{"compound": "C12H14CuN4O5", "space_group": "C2", "method": "r2SCAN+rVV10", "electron density of states mass [m_e]": 21, "effective density of conduction states at 300 K [per cm³]": 2.4e+21, "distance to the next conduction band of its spin [eV]": 1.53, "hole mass [m_e]": 28, "hole density of states mass [m_e]": 15, "effective density of valence states at 300 K [per cm³]": 1.5e+21}